Computed values

La2PdO2 (I4/mmm), (100) surface, 5.9 Å film
functional: AM05
remark: doubtful: it includes the strain energy of another functional's geometry
E$_{surf}$: 1.04 J/m2

Zr2RuZn (P4/mmm), (110) surface, 4.6 Å film
functional: GGA-PBEsol
electronic density of states near the Fermi level (within about 0.2 eV): 1.060 states/eV per atom

AuFrI$_2$Cl (100) surface (I4/mmm, no. 139), 8.1 Å thick layer
functional: PET-MAD-S 1.6 (machine-learned potential)
E$_{surf}$: 0.19 J/m2

ScCl (scandium monochloride) (R$\bar{3}$m, no. 166), two-dimensional structure, 3L
functional: rVV10
cleavage energy E$_{cl}$: 0.31 J/m2

Cu$_5$Pd$_6$Ta (010) surface (Cmmm, no. 65), 17.6 Å thick layer
functional: HSE
remark: doubtful: it includes the strain energy of another functional's geometry
E$_{surf}$: 1.37 J/m2

ScInS2 (R-3m), (11-20) surface, 3.7 Å film
functional: HSE
electron affinity χ: 3.08 eV

ZnCuIrSr (11$\bar{2}$0) surface (R3m, no. 160), 4.3 Å thick layer
functional: PET-MAD-S 1.6 (machine-learned potential)
E$_{surf}$: 1.18 J/m2

MgCuSnS4 (Imma)
functional: r²SCAN
electronic density of states near the Fermi level (within about 0.4 eV): 0.666 states/eV per atom

AgLaBaS$_3$ (010) surface (P2$_1$/m, no. 11), 8.5 Å thick layer
functional: HSE
avg. NN distance r$_{NN}$: 2.701 Å
slab thickness d between the centres of the outermost atoms: 6.801 Å
shortest interatomic contact: 2.519 Å

SiC (Amm2)
functional: MACE-MPA-0 (machine-learned potential)
E$_f$: 0.19 eV atom⁻¹
measured: SiC (β, cubic, F-43m): formation enthalpy -65.3 kJ/mol, or -0.338 eV/atom (298 K)

CoHf$_6$P$_2$ (P31m, no. 157), titanium replacing hafnium (TiHf) (11-fold site), 1-in-36 replacement
functional: r²SCAN
a: 7.289 Å
cell length c: 3.472 Å
⟨d⟩ from the doped site to its 11 NNs: 2.961 Å
relative change in volume per atom: -0.384 %

Zr3RhCu2Al3 (P-62m)
functional: MACE-MPA-0 (machine-learned potential)
G$_H$: 53.05 GPa
Young's modulus E in the Hill approximation: 137.6 GPa
C11: 172.1 GPa
C12: 69.52 GPa
C13: 94.06 GPa
C33: 158.1 GPa

GaCd$_2$CuS$_4$ (Cm, no. 8), tin replacing gallium (SnGa), 1-in-4 replacement
functional: r²SCAN
remark: doubtful
total spin magnetic moment of the cell: 0.341 μB
largest single-site spin moment (m$_{max}$): 0.059 μB

YbOBr (ytterbium oxybromide) (P4/nmm, no. 129), two-dimensional structure, 2L
functional: SevenNet-l3i5+D3(BJ) (machine-learned potential)
cleavage energy E$_{cl}$: 0.34 J/m2

Zn$_2$CuTa (P4mm, no. 99)
functional: vdW-DF-cx
electronic density of states near the Fermi level (within about 0.2 eV): 0.395 states/eV per atom
average electron speed at the Fermi level: 6.474 10⁵ m/s

Ga$_2$Rh$_3$Mn (P2/m, no. 10)
functional: HSE12s
theoretical bandgap: 0.00 eV

Cu$_3$Pd (P6$_3$/mmc, no. 194), neutral interstitial hydrogen ($\mathrm{H_{i}}$), 24-atom simulation cell
functional: GGA-PBEsol
electronic density of states near the Fermi level (within about 0.4 eV): 0.311 states/eV per atom

scheelite-type barium molybdate, cadmium replacing molybdenum (CdMo), 1-in-4 replacement
functional: r²SCAN
theoretical ε(lowest unoccupied) − ε(highest occupied): 1.426 eV

ScK$_2$SbTe$_4$ (P2/m, no. 10), neutral antimony-site vacancy (VSb), 32-atom simulation cell
functional: r²SCAN
average displacement of first-nearest-neighbor atoms away from the defect site: 0.093 Å
largest displacement of a host atom: 0.124 Å

BiSbOS2 (Cmme), N substituting for S (4-fold site), 1 in 12
functional: HSE06+D3(BJ)
remark: doubtful: it includes the strain energy of another functional's geometry
substitution energy E$_{sub}$: 3.60 eV

Zr2RhAu6 (C2/m), (010) surface, 7.7 Å film
functional: r2SCAN+SOC
electronic density of states near the Fermi level (within about 0.2 eV): 0.585 states/eV per atom

FeNbTi$_2$ (Cmmm, no. 65)
functional: PBEsol+DMFT
largest screened d-shell local moment in the paramagnetic phase: 0.207 μB
largest equal-time local magnetic moment of any d shell: 1.752 μB
quasi-particle mass in units of the bare band mass: 1.219

Mo$_2$HfN$_3$ (10$\bar{1}$0) surface (P6$_3$22, no. 182), 8.7 Å thick layer
functional: rMS-RPBEl
remark: doubtful: the differences between the cells may be largely numerical noise or rounding
work function Φ: 3.13 eV

Sr3Au2In7 (C2/m), Ga substituting for In (7-fold site), 1 in 21
functional: HSE
electronic density of states near the Fermi level (within about 0.4 eV): 0.356 states/eV per atom